Computed values

gaseous MgF
functional: PBE0-D3(BJ)
d(Mg-F), centre to ligand: 1.766 angstrom
intrinsic atomic orbital (IAO) charge of the central Mg atom: 0.94 e
Bader partial charge on the Mg centre: 0.92 e

rock-salt magnesium oxide, F interstitial (F_i), under the most favourable growth conditions for the dopant, Δμ_F = -3.34 eV relative to the elemental phase
functional: r2SCAN with HSE06 band edges
remark: a lower state may be missing; not checked against measurements
E_form at the VBM (q = 0): 5.37 eV
E_form at the VBM (q = -1): 8.08 eV
defect formation energy with E_F halfway between the VBM and CBM: 4.81 eV

amorphous SiO2 with 4.1 OH per nm², O atom (in C8H11O2Si; bonded to C and Si) of the adsorbed product of the step O-H* + SiPh(OMe)3 → O-SiPh(OMe)2* + MeOH, coverage 0.69 per nm²
functional: PBEsol ΔSCF on r2SCAN+rVV10 geometries
remark: not checked against measurements; one small patch, and a learned potential made the glass; the surface is metastable, as it has a lower form; the product may have lower forms
core-level O 1s binding-energy shift (relative to O bonded to C and Si in gaseous SiPh(OMe)3): 0.28 eV

nickel cobalt sulfide (NiCo2S4) (Fd-3m, no. 227), cell and coordinates from the r²SCAN meta-GGA
functional: PBEsol
Fermi velocity averaged over the Fermi surface: 2.96 ×10⁵ m/s